DFT results

With Quantum ESPRESSO (PBE, charged gate), we obtain for H/Si$_{3}$/CH3 under 3% compressive strain at a hole density of 1.65×10¹³ cm⁻² a Stark-induced change in the band gap of -26 meV.
Calculations on CH3|Si6|CN at −1% strain with 20×10¹² electrons per cm² with our DFT code (LDA, rigid bands) yield a Stark-induced change in the band gap of -84 meV, a gate bias (V$_{G}$) of 2.98 V and a CET of 1.79 nm.
Calculations on H|Si2Ge1|CH3 at +1% strain with 5×10¹² holes per cm² with VASP (PBE, rigid bands) yield a Stark-induced change in the band gap of -99 meV.
Calculations on H|Si4|CN at +1.5% strain with 17×10¹² electrons per cm² with our DFT code (LDA, charged gate) yield a Stark-induced change in the band gap of -45 meV, a gate bias (V$_{G}$) of 1.72 V and a CET of 1.70 nm.